DFT results

film of orthorhombic RuB2(100) on cubic CsBr(110) / r²SCAN+rVV10 with HSE06 band edges (remark: this method failed a lab check: a barrier's change between two metals on one substrate) / electron barrier 2.62 eV / hole barrier 2.94 eV
interfacial B on Ge lattice sites at the Al(001)/Ge(001) contact, 1.55×10¹⁴ per cm² / HSE (remark: an idealized interface; the same calculation in r2SCAN failed its lab check) / electron barrier 0.66 eV / hole barrier 0.09 eV
film of orthorhombic Fe3C(010) on rhombohedral SrCN2(11-20) / r²SCAN+rVV10 with HSE06 band edges (remark: this method failed a lab check: a barrier's change between two metals on one substrate) / electron barrier 1.99 eV / hole barrier 2.42 eV
film of oP10-CrB4(100) on trigonal La2O3(0001) / r²SCAN+rVV10 with HSE06 band edges (remark: this method failed a lab check: a barrier's change between two metals on one substrate) / electron barrier 1.83 eV / hole barrier 3.45 eV
ZrIr2/α-Ga2O3(11-20) interface / r²SCAN with HSE06 band edges (remark: this method failed its lab check) / electron barrier 0.61 eV / hole barrier 4.01 eV
monolayer MoTe2 on Nb2CS2 / r²SCAN+rVV10 with HSE06 band edges (remark: this method failed a lab check: a barrier's change between two contacts, against spectra) / electron barrier 1.377 eV / hole barrier -0.001 eV
interface between a-Ge0.9Hf0.1O1.22N0.52 and 4H-SiC / r²SCAN with hybrid band edges (remark: a learned potential made the glass; this method failed a lab check: barrier for electrons) / electron barrier -0.118 eV
film of ε-Cu15Si4(110) on ReO3-type ScF3(110) / r²SCAN+rVV10 with HSE06 band edges (remark: this method failed a lab check: a barrier's change between two metals on one substrate) / electron barrier 2.18 eV / hole barrier 6.62 eV
NiSi/Si(001) interface, with N segregated at the interface / r²SCAN with HSE06 band edges (remark: this method failed its lab check) / electron barrier 0.55 eV / hole barrier 0.57 eV
film of tetragonal YSi2(001) on α-Ge3N4(10-10) / r²SCAN+rVV10 with HSE06 band edges (remark: this method failed a lab check: a barrier's change between two metals on one substrate) / electron barrier 1.40 eV / hole barrier 2.42 eV
interface between a-Al0.6Ti0.4O1.7 and InGaAs2 / r²SCAN with hybrid band edges (remark: a learned potential made the glass; this method failed its lab check) / electron barrier 2.024 eV / hole barrier 3.308 eV
P63/mmc TiSe(10-10) on Fm-3m BaF2(110) / r²SCAN+rVV10 with HSE06 band edges (remark: this method failed a lab check: a barrier's change between two metals on one substrate) / electron barrier 4.43 eV / hole barrier 4.40 eV